According to HSE06-D3(BJ)//r²SCAN+rVV10, the reaction O-Zr(NMe2)3* + H2S → O-Zr(NMe2)2(SH)* + HNMe2 (co-reactant's ligand exchange; following O-H* + Zr(NMe2)4 → O-Zr(NMe2)3* + HNMe2; the grafted Zr is bonded to one O and one OH of the surface) on α-cristobalite SiO2(101) slab with 4.9 single Si–OH groups per square nanometer of surface (1.63 nm² cell) (remark: the starting surface has a lower form) has a theoretical gap of the thin slab with its surface states (before the step) of 4.57 eV, a highest occupied level of the slab (before the step, relative to vacuum) of -5.61 eV, a lowest unoccupied level of the slab (before the step, relative to vacuum) of -1.03 eV, a theoretical gap of the thin slab with its surface states (at the transition state) of 4.52 eV, a theoretical gap of the thin slab with its surface states (after the step, with any gaseous product gone) of 4.84 eV and a highest occupied level of the slab (after the step, with any gaseous product gone, relative to vacuum) of -6.07 eV.
According to HSE06-D3(BJ)//r²SCAN+rVV10, the reaction O-H* + O-AlMe(OiPr)* → (O)2Al(OiPr)* + CH4 (later ligand exchange; following O-H* + AlMe2(OiPr) → O-AlMe(OiPr)* + CH4; the grafted Al is bonded to one O and one OH of the surface) on (OH + H)/Si(100)-(2×1) at one pair per dimer with all OH along the same edge of the row (1.18 nm² cell) (remark: its k-points omit Γ, so the gap may be too wide) has a theoretical gap of the thin slab with its surface states (before the step) of 1.98 eV, a highest occupied level of the slab (before the step, relative to vacuum) of -5.75 eV, a lowest unoccupied level of the slab (before the step, relative to vacuum) of -3.77 eV, a theoretical gap of the thin slab with its surface states (after the step, with any gaseous product gone) of 1.97 eV, a highest occupied level of the slab (after the step, with any gaseous product gone, relative to vacuum) of -5.14 eV and a lowest unoccupied level of the slab (after the step, with any gaseous product gone, relative to vacuum) of -3.17 eV.